DFT results

compound & system & functional & remark & result \\
\hline
free-standing ZrO$_2$ slab (parent phase: polar orthorhombic Pca21, orientation: (110), cation layers: 3) & polar axis c, bare & r2SCAN+rVV10 & not checked against measurements; the film left that phase as it relaxed, and what it became depends on the search; the k-mesh can miss a band edge & ionisation energy (mean of both faces) 6.99 eV; electron affinity (mean of both faces) 3.15 eV; calculated band gap (counting any surface states) 3.84 eV \\
4-cation-layer brookite TiO$_2$(001) slab in vacuum & indexed on a 9.2 × 5.4 × 5.1 Å cell, bare & r2SCAN+rVV10 & the same calculation in HSE06 missed its lab check; the k-mesh can miss a band edge & ionisation energy (from the bulk band edge, mean of both faces) 7.43 eV \\
a free-standing (110) film of 6 cation layers cut from non-polar orthorhombic (Pbcn) HfO2 & indexed on a 4.9 × 5.7 × 5.2 Å cell, bare & one-shot HSE06 on r2SCAN+rVV10 orbitals and geometries & this method missed its lab check; the k-mesh can miss a band edge & ionisation energy (from the bulk band edge, mean of both faces) 7.79 eV \\
free-standing Hf$_{0.5}$Zr$_{0.5}$O$_2$ slab (parent phase: polar orthorhombic Pca21, orientation: (011), cation layers: 8) & polar axis c, Hf and Zr in alternate planes, with 1 NH3 taken up on each face per 37 Å² cell & one-shot HSE06 on r2SCAN+rVV10 orbitals and geometries & this method missed its lab check; it may have no barrier to the lower form; sensitive to the arrangement of H; only metastable; the k-mesh can miss a band edge & ionisation energy (from the bulk band edge, polarization's positive face) 6.29 eV; ionisation energy (from the bulk band edge, polarization's negative face) 8.37 eV \\
free-standing HfO$_2$ slab (parent phase: polar orthorhombic Pca21, orientation: (100), cation layers: 6) & polar axis c, 1×2 cell, bare, doped with 2 La for Hf and 1 O vacancy per 51 Å² cell, dopants in the outermost cation layer & one-shot HSE06 on r2SCAN+rVV10 orbitals and geometries & not checked against measurements; the doped film is only metastable; the k-mesh can miss a band edge & ionisation energy (face near the dopants) 6.34 eV; ionisation energy (far face) 8.45 eV; electron affinity (face near the dopants) 1.62 eV; electron affinity (far face) 3.73 eV; calculated band gap (counting any surface states) 4.72 eV \\